DFT results

an O vacancy near the interface of SiO2 on polar Al0.25Ga0.75N surfaces (a-SiO2, 1.4 Å from interface 1 on metal-polar Al0.25Ga0.75N(0001), 1 Ga + 2 Si nearest neighbours) was studied in DFT-HSE06 (remark: one site in one model; the carrier is trapped on other atoms nearby; this method missed its lab check), where its Fermi contact coupling of 69Ga at the atom carrying the most spin, charge state +1 equals 4064.3 MHz.

an O vacancy near the interface of amorphous SiO2 on β-Ga2O3(010) (0.8 Å into the β-Ga2O3 from interface 1, at a site bonded to 2 Ga + 1 Si) was studied in DFT-HSE06 (remark: one site in one model; this method missed its lab check), where its Fermi contact coupling of 69Ga at the atom carrying the most spin, charge state +1 equals 2449.4 MHz.

Within DFT-HSE06, an N vacancy near the interface of SiO2 on GaN(1-100) (0.5 Å into the GaN from interface 1, at a site bonded to 3 Ga + 1 Si) (remark: one site in one model; this method missed its lab check) is found to have a Fermi contact coupling of 69Ga at the atom carrying the most spin, charge state -2 of 2473.3 MHz.

missing N atom near the interface of a Si3N4 film on GaN(1-100) (in the GaN, 0.5 Å away from interface 2, site bonded to 3 gallium and 1 silicon atoms) was studied in DFT-HSE06 (remark: one site in one model; this method missed its lab check), where its Fermi contact coupling of 69Ga at the atom carrying the most spin, charge state +2 equals 751.5 MHz.